| Compound | Space group | System | Method | Remark | Result | measured |
|---|---|---|---|---|---|---|
| unsupported (10-10) slab of corundum-type α-Ga2O3 (space group R-3c) containing 9 cation layers | - | indexed on a 5.0 × 5.0 × 13.4 Å cell, bare | PBEsol on r2SCAN+rVV10 geometries | not checked against measurements | surface energy γ (mean of both faces) 1.60 J/m^2; energy relative to the bulk β (C2/m) phase 397.7 meV per cation; energy above β (C2/m) of the parent bulk crystal 24.7 meV per cation; unsigned vacuum potential jump ΔV_vac between opposite faces 0.02 eV | - |
| Pt (platinum) | Fm-3m | (301) surface, unreconstructed, vicinal to (100) | LDA on rescaled PBEsol geometries | not checked against measurements | surface energy γ 2.50 J/m^2 | Pt (Fm-3m): mean surface energy = 2.28 J/m² (solid at melting point) |